Simulation summary

luzonite Ga0.75Al0.25As (P-43m), substitutional Si on the As site, ordered phase of the alloy by r2SCAN => Q_Bader(Si), q = 0 -0.62 e, Q_Bader(Si), q = -1 -0.73 e
Zn4SeS3 (P-43m), interstitial Si, an ordered alloy by r2SCAN (remark: the guest may have taken a host atom's site) => Q_Bader(Si), q = +4 2.59 e
a-SiO2 with 1.4 free OH/nm², top Si atom (originally bonded to 4 O) carrying 2 OiPr (the surface has 2 H on its O atoms), 1.45 nm² supercell by r²SCAN+rVV10 (remark: a state may be metastable; another Si also takes a fifth neighbour, which the equation doesn't show; one patch of a glass that a learned potential made; the site is in a strained three-membered ring; the surface is metastable, as it has a lower form) => Si Bader charge 3.34 e, net Bader charge of all ligands -1.63 e, Δz of the Si atom (positive outward) 0.97 Å, minimum bond length of the Si atom to the surface 1.63 Å, CN of Si to the surface (remaining bonds, excluding ligands) 1